Calculated properties

| Compound | Space group | Method | Result |
|---|---|---|---|
| BaMoO4 | Cmcm | DFT (r2SCAN) | Hill-averaged shear modulus G_H 13.62 GPa; E_VRH 36.79 GPa; Poisson's ratio ν_H in the Hill approximation 0.350; longitudinal wave velocity of the polycrystalline aggregate 3.702 km/s; shear sound speed (polycrystalline) 1.777 km/s |
| scheelite-type zirconium orthogermanate | - | DFT (r2SCAN) | Hill-averaged shear modulus G_H 97.56 GPa; E_VRH 256.1 GPa; elastic constant C11 419.9 GPa; elastic constant C12 179.6 GPa; elastic constant C13 140.0 GPa; elastic constant C33 321.5 GPa |
| ordered InP0.75Sb0.25 | Pmm2 | DFT (PBEsol) | Hill-averaged shear modulus G_H 28.26 GPa; E_VRH 73.04 GPa; Poisson's ratio ν_H in the Hill approximation 0.292; hardness (Vickers, empirical estimate) 4.267 GPa; longitudinal wave velocity of the polycrystalline aggregate 4.350 km/s; shear sound speed (polycrystalline) 2.356 km/s |
| C1 S1 Sc1 Y1 | R3m | PET-OMat-S (machine-learned potential) | Hill-averaged shear modulus G_H 77.07 GPa; E_VRH 187.3 GPa; elastic constant C11 211.9 GPa; elastic constant C12 64.30 GPa; elastic constant C13 56.76 GPa; elastic constant C33 207.7 GPa |
| HfNb2Si6 | C222 | PET-OMat-S (machine-learned potential) | Hill-averaged shear modulus G_H 115.8 GPa; E_VRH 280.0 GPa; Poisson's ratio ν_H in the Hill approximation 0.209; longitudinal wave velocity of the polycrystalline aggregate 6.982 km/s; shear sound speed (polycrystalline) 4.234 km/s; Debye temperature (elastic) 562.1 K |
| Ni1 Y2 Zn1 | Amm2 | SevenNet-l3i5 (machine-learned potential) | Hill-averaged shear modulus G_H 14.50 GPa; E_VRH 40.47 GPa; Poisson's ratio ν_H in the Hill approximation 0.395; longitudinal wave velocity of the polycrystalline aggregate 3.860 km/s; shear sound speed (polycrystalline) 1.605 km/s; Debye temperature (elastic) 192.2 K |
| Li2TlI3 | P-4m2 | DFT (LDA) | Hill-averaged shear modulus G_H 5.91 GPa; E_VRH 16.17 GPa; elastic constant C11 35.03 GPa; elastic constant C12 11.62 GPa; elastic constant C13 15.01 GPa |
| RhSn | P63/mmc | PET-OMAD-S (machine-learned potential) | Hill-averaged shear modulus G_H 32.99 GPa; E_VRH 91.76 GPa; elastic constant C11 153.8 GPa; elastic constant C12 141.2 GPa; elastic constant C13 109.7 GPa; elastic constant C33 240.4 GPa |
| TaW2Ga | P4/mmm | PET-OMAD-S (machine-learned potential) | Hill-averaged shear modulus G_H 90.09 GPa; E_VRH 238.7 GPa; elastic constant C11 298.9 GPa; elastic constant C12 209.4 GPa; elastic constant C13 152.7 GPa; elastic constant C33 418.6 GPa |
| O11 Sc2 Si3 Sn1 | P1 | SevenNet-l3i5+D3(BJ) (machine-learned potential) | Hill-averaged shear modulus G_H 26.19 GPa; E_VRH 65.81 GPa; Poisson's ratio ν_H in the Hill approximation 0.256 |
| PbCd4TeSe4 | Cm | PET-MAD-S 1.6+D3(BJ) (machine-learned potential) | Hill-averaged shear modulus G_H 7.65 GPa; E_VRH 20.98 GPa; highest phonon frequency at q = 0 for the cell used in the calculation 199.9 cm⁻¹; PbCd4Te5–PbCd4Se5 mixing energy (Imm2 endmembers as reference) -1.385 meV atom⁻¹; Poisson's ratio ν_H in the Hill approximation 0.371; longitudinal wave velocity of the polycrystalline aggregate 2.506 km/s |
| In1 N3 Sc2 | P-3m1 | DFT (PBEsol) | Hill-averaged shear modulus G_H 124.6 GPa; E_VRH 310.2 GPa; elastic constant C11 400.5 GPa; elastic constant C12 112.5 GPa; elastic constant C13 102.3 GPa |
| In2AsSb | Pmm2 | DFT (r2SCAN) | Hill-averaged shear modulus G_H 25.07 GPa; E_VRH 64.32 GPa; Poisson's ratio ν_H in the Hill approximation 0.283; hardness (Vickers, empirical estimate) 3.785 GPa; longitudinal wave velocity of the polycrystalline aggregate 3.856 km/s; shear sound speed (polycrystalline) 2.121 km/s |
| Ag1 In1 Mg1 Te3 | Cm | DFT (PBEsol) | Hill-averaged shear modulus G_H 12.67 GPa; E_VRH 34.44 GPa; Poisson's ratio ν_H in the Hill approximation 0.359; longitudinal wave velocity of the polycrystalline aggregate 3.312 km/s; shear sound speed (polycrystalline) 1.553 km/s |
| Al1 Cu6 Mg1 | Fm-3m | PET-OMat-S (machine-learned potential) | Hill-averaged shear modulus G_H 47.79 GPa; E_VRH 127.3 GPa; elastic constant C11 154.4 GPa; elastic constant C12 111.7 GPa; elastic constant C44 81.27 GPa; Poisson's ratio ν_H in the Hill approximation 0.332 |
| ordered Mg0.5Zn0.5Se | Pmn21 | PET-OMat-S+D3(BJ) (machine-learned potential) | Hill-averaged shear modulus G_H 19.03 GPa; E_VRH 49.25 GPa; Poisson's ratio ν_H in the Hill approximation 0.294; longitudinal wave velocity of the polycrystalline aggregate 3.932 km/s; shear sound speed (polycrystalline) 2.123 km/s; Debye temperature (elastic) 243.4 K |
| Al6P2As3Sb | Pmm2 | PET-OMAD-S+D3(BJ) (machine-learned potential) | Hill-averaged shear modulus G_H 35.70 GPa; E_VRH 92.14 GPa; Poisson's ratio ν_H in the Hill approximation 0.291; hardness (Vickers, empirical estimate) 5.390 GPa; longitudinal wave velocity of the polycrystalline aggregate 5.842 km/s; shear sound speed (polycrystalline) 3.174 km/s |
| S3 Se1 Sn6 Te2 | Cm | PET-MAD-S 1.6 (machine-learned potential) | Hill-averaged shear modulus G_H 15.65 GPa; E_VRH 39.39 GPa; highest phonon frequency at q = 0 for the cell used in the calculation 182.9 cm⁻¹; Sn2STe–Sn2SSe mixing energy (Cm endmembers as reference) 3.949 meV atom⁻¹; Poisson's ratio ν_H in the Hill approximation 0.258; longitudinal wave velocity of the polycrystalline aggregate 2.947 km/s |
| Mg1 Pd6 W1 | P4/mmm | PET-OMAD-S (machine-learned potential) | Hill-averaged shear modulus G_H 83.48 GPa; E_VRH 216.9 GPa; elastic constant C11 268.4 GPa; elastic constant C12 138.8 GPa; elastic constant C13 140.1 GPa; elastic constant C33 245.4 GPa |
| ordered AlGaTe0.5S0.5Se2 | Pm | PET-MAD-S 1.6+D3(BJ) (machine-learned potential) | Hill-averaged shear modulus G_H 20.61 GPa; E_VRH 52.80 GPa; highest phonon frequency at q = 0 for the cell used in the calculation 390.6 cm⁻¹; AlGaSSe2–AlGaTeSe2 mixing energy (R3m endmembers as reference) 14.77 meV atom⁻¹; Poisson's ratio ν_H in the Hill approximation 0.281 |
| Cu2 O4 Si1 Zn1 | C2/m | DFT (PBEsol) | Hill-averaged shear modulus G_H 61.79 GPa; E_VRH 164.4 GPa; Poisson's ratio ν_H in the Hill approximation 0.331; longitudinal wave velocity of the polycrystalline aggregate 6.533 km/s; shear sound speed (polycrystalline) 3.287 km/s |
| Al1 As1 Ni6 | P4/mmm | PET-OMat-S (machine-learned potential) | Hill-averaged shear modulus G_H 86.18 GPa; E_VRH 223.6 GPa; elastic constant C11 268.4 GPa; elastic constant C12 142.9 GPa; elastic constant C13 141.3 GPa; elastic constant C33 267.3 GPa |
| YScInN3 | I4mm | PET-OMat-S (machine-learned potential) | Hill-averaged shear modulus G_H 99.40 GPa; E_VRH 247.1 GPa; elastic constant C11 310.4 GPa; elastic constant C12 58.96 GPa; elastic constant C13 115.9 GPa; elastic constant C33 238.3 GPa |
| ordered Ti2CS0.5Se0.5 | P-6m2 | MACE-MPA-0 (machine-learned potential) | Hill-averaged shear modulus G_H 123.8 GPa; E_VRH 298.4 GPa; elastic constant C11 341.3 GPa; elastic constant C12 82.90 GPa; elastic constant C13 90.87 GPa; elastic constant C33 308.2 GPa |